DFT results

formula, space group, case, functional, DOS near EF (about ±0.4 eV) [states/eV per atom]
CaY2In9, P4/mmm, "Mg substituting for In (site 1 of 4), 1 in 18", HSE, 0.370
Cu4La2MgSi3, "P-4m2, tetragonal", "substitutional mercury on the magnesium site, 1-in-4 replacement", r²SCAN, 0.414